r2SCAN+rVV10 predicts that C4H8N2OS (P21/c) has a C 2p PDOS per atom integrated over occupied states of 2.6, an occupied C 2p band center relative to the valence band maximum of -5.30 eV, a H 1s PDOS per atom integrated over occupied states of 0.6, an occupied H 1s band center relative to the valence band maximum of -6.09 eV, an O 2p PDOS per atom integrated over occupied states of 4.6 and an occupied O 2p band center relative to the valence band maximum of -3.97 eV.